First-principles data

RbMgH2F (P4/mmm), +1.5% uniaxial strain along [110] / DD-RSH-CAM / calculated smallest direct gap 6.766 eV
Sr3VPO8 (No. 160) / HISS / calculated smallest direct gap 6.619 eV / hole mass (harmonic mean over directions) 2.378 m_e / shear modulus (Hill average) 42.36 GPa / Young's modulus (Hill average) 110.5 GPa / elastic constant C11 139.8 GPa / elastic constant C12 61.57 GPa
Zn2Sb2O7 (C2/c), on the lattice of Zn2V2O7 / DD-RSH-CAM+SOC / calculated smallest direct gap 4.400 eV
BiP3O4F4 (No. 1) / DD-PBE0+SOC / calculated smallest direct gap 4.921 eV
ordered Ga0.25Al0.75As0.75Sb0.25 (No. 8), (100)-plane biaxial strain: -1.5% / HSE06 / calculated smallest direct gap 1.543 eV / energy relative to the unstrained cell 5.556 meV/atom / mean in-plane stress, positive in tension -2.487 GPa
2H-carborundum / DD-RSH-CAM / calculated smallest direct gap 5.382 eV; vs experiment: SiC (3C, F-43m): smallest direct gap = 6.0 eV (298 K)
Ge3SeTe2 (No. 156), (0001)-plane biaxial strain: +2.4% / LDA / calculated smallest direct gap 0.439 eV
titanium manganese rhodium silicide (TiMnRhSi) (No. 216) / HISS / calculated smallest direct gap 2.373 eV / hole mass (harmonic mean over directions) 0.397 m_e / shear modulus (Hill average) 166.1 GPa / Young's modulus (Hill average) 408.1 GPa / elastic constant C11 466.1 GPa / elastic constant C12 142.4 GPa
ordered Mg0.4Zn0.6O (No. 119), external pressure of 1.5 GPa / PBEsol / calculated smallest direct gap 1.355 eV; vs experiment: Mg0.4Zn0.6O (alloy, wurtzite, P63mc): optical gap = 4.35 eV (film, 298 K, approximate, excitonic absorption edge, barrier layers, optical transmittance)
Ba2SrWO6 (Fm-3m), on the lattice of Ba2CaWO6 / HSEsol / calculated smallest direct gap 4.457 eV
AgInTe2 (silver indium ditelluride) (No. 115) / ωB97X (remark: doubtful: the run may have ended in a false, metastable or unconverged electronic or spin state) / calculated smallest direct gap 4.331 eV; vs experiment: AgInTe2 (I-42d): smallest direct gap = 1.12 eV (300 K, absorption)
lanthanum thallium selenide (LaTlSe2) (No. 166), with the lattice vectors of SmTlSe2 / HSE06 / calculated smallest direct gap 2.574 eV